First-principles data

When CsS(011) with a magnesium fluoride (100) overlayer is calculated with r2SCAN+rVV10 with HSE06 band edges, the valence band offset Ev(MgF2) − Ev(CsS) is -7.73 eV and the conduction band offset Ec(MgF2) − Ec(CsS) is -0.801 eV.
We ran r2SCAN+rVV10 with HSE06 band edges on Fm-3m CaO(100) on R-3m AgInO2(01-12) and found that its valence band offset Ev(CaO) − Ev(AgInO2) is -0.468 eV and its conduction band offset Ec(CaO) − Ec(AgInO2) is 3.23 eV.
We ran r2SCAN+rVV10 on the rhombohedral alumina(01-12)/trigonal silica(01-11) interface and found that its shortest interatomic distance across the interface is 1.65 Å.
We ran r2SCAN+rVV10 with HSE06 band edges on germanium selenide (100) with a sodium fluoride (100) overlayer and found that its valence band offset Ev(NaF) − Ev(GeSe) is -3.62 eV and its conduction band offset Ec(NaF) − Ec(GeSe) is 3.88 eV.